First-principles data

reaction HfH(NH2)CpCl2* → HfH(NH2)Cl2* + (Cp)* on Hf/N-terminated HfN(100) / rev-vdW-DF2 / Hf-C bond length in the transition state (breaking bond): 2.94 angstrom / absolute value of the transition-state imaginary frequency, frozen slab: 50 cm-1 / net Bader charge of the adsorbate at the transition state: -1.32 e / ZPE(TS) − ZPE(reactant state): -0.09 eV